According to r2SCAN+rVV10//rev-vdW-DF2, the loss of one H atom from adsorbed CH3CH2C(O)CHCHCCHCH to the Mo(110) surface, leaving CH3CH2C(O)CCHCCHCH* and H* (remark: the same calculation in rev-vdW-DF2 missed its lab check) has an activation barrier from the adsorbed reactant of 0.36 eV.

At the RPBE//rev-vdW-DF2 level, c-[CCCCHCH]* → CCHCHCC* on Ru(10-15) shows an activation barrier from the adsorbed reactant of 0.19 eV.

At the optB88-vdW//rev-vdW-DF2 level, the reaction NH2N* → NH2* + N* on Rh(211) (remark: the same calculation in rev-vdW-DF2 missed its lab check) shows an activation barrier from the adsorbed reactant of 0.39 eV.